First-principles data

| compound | symmetry | system | theory | remark | energy of the pair relative to the two isolated defects [eV] |
|---|---|---|---|---|---|
| orthorhombic Ca₄Ta₄SO₁₃ | Pmm2 | middle dopant–dopant configuration | DFT (LDA) | doubtful: it includes the strain energy of another functional's geometry | -2.159 |
| Nb6CS7 | P1 | middle pair | GFN1-xTB (tight binding) | doubtful: it includes the strain energy of another functional's geometry | 0.105 |
| monoclinic Ca₃Mg₃Pd₅AuGa₆ | C2/m | close dopant pair | DFT-PBEsol | doubtful | 0.029 |
| Ge₉S₉AsSe₈ | - | isolated sheet, close dopant pair | DFT (LDA) | doubtful: it includes the strain energy of another functional's geometry | -1.233 |
| MgCd5Zn6S9Se3 | Cm | far pair | DFT-PBEsol | doubtful: the reference from which the result counts may be unsound | 0.183 |
| triclinic Ga₅SnP₂As₂Sb₂ | P1 | close dopant pair | DFT-PBEsol | doubtful | -0.115 |
| triclinic Cd₅CuZnSTe₆ | P1 | middle dopant–dopant configuration | DFT-HSE06 | doubtful: it includes the strain energy of another functional's geometry | -0.040 |
| monoclinic Li₅C₉PO₁₀ | Cm | well-separated dopants | DFT-r2SCAN | - | -2.475 |
| triclinic Cu₁₀Sn₅Te₁₃I₂ | P1 | well-separated dopants | DFT-r2SCAN | - | -0.095 |
| orthorhombic GaAl₅GeBN₈ | Fmm2 | well-separated dopants | BEEF-vdW | doubtful: it includes the strain energy of another functional's geometry | -0.804 |
| triclinic Rb₄Ag₂As₂SeS₇ | P1 | middle dopant–dopant configuration | AM05 | doubtful: it includes the strain energy of another functional's geometry | -0.011 |
| triclinic Y₇AuO₁₂ | P1 | close dopant pair | r2SCAN+D3(BJ) | doubtful: it includes the strain energy of another functional's geometry | -1.550 |
| monoclinic CuAu₁₁Si₂ | Cm | close dopant pair | r2SCAN+SOC | doubtful: it includes the strain energy of another functional's geometry | 0.045 |
| orthorhombic Ru₂Zn₁₁In | Pmma | middle dopant–dopant configuration | OFR2 | doubtful: it includes the strain energy of another functional's geometry | -0.075 |
| monoclinic Bi₂Fe₄SO₈ | Pm | middle dopant–dopant configuration | r2SCAN+rVV10 | not the ground state; doubtful: it includes the strain energy of another functional's geometry | -0.872 |
| orthorhombic Mg₄Pd₉AuP₄ | Cmmm | middle dopant–dopant configuration | optB88-vdW | doubtful: it includes the strain energy of another functional's geometry | 0.048 |